DFT results

Task: estimate the r2SCAN+rVV10 result for a free-standing (112) slab of tetragonal (P42/nmc) Hf₀.₅Zr₀.₅O₂ with 8 cation layers (uncapped, strained +3% along both in-plane axes, Hf and Zr each occupying every other cation plane, face indexed on a 3.6 × 3.6 × 5.2 Å lattice) (remark: not checked against measurements; it may have no barrier to the lower form; only metastable).
Answer: modulus of the in-plane polar displacement u_IP (cations relative to anions, slab centre) 0.057 Å